Simulation summary

We ran HSE06 on r2SCAN+rVV10 geometries on AlN constrained to the flat-layered hexagonal structure with Sc (16.7% of total cations) progressively filling consecutive cation layers stacked along [0001] (supercell of Al₄₀Sc₈N₄₈, σij = 0 for all components) (remark: not checked against measurements) and found that its valence-band maximum relative to that of the wurtzite phase, aligned at the anions is 1.21 eV and its CBO with respect to the wurtzite phase (anion-aligned, positive if higher than in wurtzite) is 0.32 eV.
When the band of the Hf-Cl stretch of Cl bonded to Hf (one mode per cell) at the reacting site after the step HfCl4 → HfCl3* + Cl* on adsorbate-free (1̄11) face of monoclinic-phase HfO₂ (cell area 1.3 nm²) is calculated with DFT-PBEsol (remark: not checked against measurements; the product may have lower forms; rough, from few k-points), the total in-plane IR intensity per cell (both components added) is 77 km/mol.
When HF attack on a Ge(OH)₂F-OSiH₃ cluster representing oxidized SiGe with Ge–O bond rupture in aqueous medium (explicit solvation by 3 further H2O, 1 mol dm⁻³ etchant, by an associative mechanism) is calculated with ωB97M-V/SMD//B3LYP-D4 (remark: this method missed its lab check), the gas-phase ΔEel part of the activation Gibbs energy at 25 °C is -19.7 kJ/mol, the implicit-solvent correction to the activation free energy at 25 °C is 47.9 kJ/mol, the zero-point component ΔE_ZPE of the Gibbs activation energy at 25 °C is -2.3 kJ/mol, the thermal enthalpy term in the activation free energy at 25 °C is -2.4 kJ/mol and the entropic contribution (−TΔS‡) to the Gibbs free energy of activation at 25 °C is 4.7 kJ/mol.
We ran HSE06 (relaxed in HSE06) on N-doped amorphous In-Ga-O (one N_O, In:Ga = 1:1) (O site, originally CN = 4 with r(O–Ga) = 1.82, 2.01 Å and r(O–In) = 2.16, 2.20 Å, EC − EF = 0, w.r.t. ½N₂ and ½O₂) (remark: a learned potential made the glass; not checked against measurements, and a related check on crystals missed; one site in one model; includes a lasting rearrangement of the glass) and found that its ΔEf (charge -1) is 4.04 eV.
We ran ωB97M-V without VV10//ωB97X-D3(BJ) on gaseous PdCp(OH) (name: (cyclopentadienyl)(hydroxo)palladium) (remark: not checked against measurements; a ground state's spin is unsure) and found that its static isotropic electronic polarizability α_iso is 14.5 Å3.
When zinc blende Al0.67Sc0.33N with Ca on 2.08% of the cation sites and O on 2.08% of the anion sites (stress-free, one quasi-random Al31Sc16CaN47O cell) is calculated with HSE06 on r2SCAN+rVV10 geometries (remark: not checked against measurements), the valence-band maximum relative to that of the wurtzite phase, aligned at the anions is 0.18 eV and the CBO with respect to the wurtzite phase (anion-aligned, positive if higher than in wurtzite) is -0.78 eV.
We ran CCSD(T)//PBE0-D3(BJ) on the gas-phase reaction Ni(PF3)2 → Ni(PF3) + PF3 and found that its DH_298 (bond dissociation enthalpy) is 152.9 kJ/mol.
When an O atom (bonded to 3 In and 1 Zn; 3.11 Å from the defect) at interstitial H (charge -1; as a hydroxyl; nearest metals In at 2.5 Å, In at 2.7 Å, Ga at 2.9 Å, In at 3.0 Å and Ga at 3.0 Å) in amorphous InGaZnO₄ with a low mass density of 5.53 g cm⁻³ is calculated with DFT (r2SCAN) (remark: not checked against measurements; a learned potential made the glass; it may ionize in a larger cell; metals trap two of the electrons, and in HSE06 such forms are almost never as stable as charge +1; without the cell's charged background, about 0.2 eV higher per unit of positive charge; with the core hole its sign may differ), the initial-state ΔBE(O 1s) vs. the O mean in the defect-free film is 0.11 eV and the initial-state contribution to the O 1s binding energy shift, referenced to the same atom with no defect present is -0.36 eV.
We ran r2SCAN+rVV10 on a freestanding (112̄0)-oriented α-Ga₂O₃ (corundum structure, R3̄c) film 6 cation layers thick (top and bottom surfaces each with 2 HF added per 39 Å², Miller indices of the 5.0 × 5.0 × 13.4 Å cell) (remark: not checked against measurements) and found that its mean cation q_Bader (cation layer 1 from the surface, two-face average) is 1.99 e, its mean cation q_Bader (cation layer 2 from the surface, two-face average) is 1.97 e and its mean cation q_Bader (cation layer 3 from the surface, two-face average) is 1.98 e.
We ran transition-state theory on rev-vdW-DF2//r2SCAN+rVV10 on the reaction Hf(NO3)4 → HfN4O12* (with its ring open) at a full inhibitor layer of acetic acid (bound by AcOH → C2H3O2* + ½ H2; 7.6 per nm²), less one molecule per cell, on bare (0001) face of ruthenium (at a gas pressure of 10 Pa, in a 1.57 nm² simulation cell) (remark: not checked against measurements; from a constrained structure, not a true saddle; the adsorbed precursor is ionized, so this holds only at about one per cell; the top may be a constrained point on the way into the layer; with estimated vibrations) and found that its Arrhenius activation energy referenced to the adsorbed state at 250 °C is 0.71 eV and its common logarithm of the forward reaction rate coefficient (per second, from the adsorbed state) at 250 °C is 5.5.
We ran r2SCAN + T-matrix and Boltzmann transport on Mg on B's site in BN (F-43m) (charge +1, 2 unpaired electrons, no free-carrier scattering) (remark: this method missed its lab check on dopants that give free carriers; the defect's scattering is probably a little low; leaves out scattering by the defect's spin or reorientation; rough, as its spin state depends on the k-points; sensitive to a small gap between the defect's levels) and found that its defect concentration nd that lowers κL by 10% at room temperature is 3.6e+18 per cm³ and its defect concentration nd that lowers κL by 50% at room temperature is 7e+19 per cm³.
When the gas-phase dissociative electron attachment e⁻ + PhSH → Ph⁻ + SH (parent molecule: benzenethiol) is calculated with ωB97M-V//ωB97X-D3(BJ) (remark: not checked against measurements), the 0 K thermochemical limit for the reaction is 2.62 eV.
We ran LC-ωPBE-D3(BJ)/SMD//B3LYP-D4 on the Si(OH)₂(CH₃)(OSiH₃) + HF reaction yielding SiF(OH)₂(CH₃) + SiH₃(OH) in water (1 M undissociated species in pure water, implicit solvent only) (remark: checked against only a few measurements; the continuum hydrates HF too weakly) and found that its ΔG at 25 °C is -32.0 kJ/mol.
We ran rev-vdW-DF2 on Cl atom transfer from adsorbed SiClI₃ to the Si-terminated (112) surface of tetragonal MoSi₂, leaving SiI₃* (remark: not checked against measurements; an adsorbate has partly split) and found that its ΔE_rxn (species adsorbed separately) is -0.35 eV.
We ran ωB97M-V/C-PCM//B3LYP-D4 on the aqueous cleavage of the Si-Si bond of Si(SiH3)2F-SiH3 (a cluster model of silicon) by HF (3 further explicit waters, etchant at 1 mol/L, associative path) (remark: this method missed its lab check) and found that its ΔG of the reactant complex vs. separated reactants (25 °C) is 30.1 kJ/mol, its ΔGIM relative to the sum of the isolated reactants (adduct intermediate, T = 25 °C) is 51.3 kJ/mol and its Gibbs free energy of the product complex relative to the separated reactants at 25 °C is -75.3 kJ/mol.
When the gas-phase dissociation Si(iPr)F3⁺ → SiF3 + iPr⁺ is calculated with ωB97M-V//ωB97X-D3(BJ) (remark: not checked against measurements), the dissociation energy at 0 K is 1.07 eV.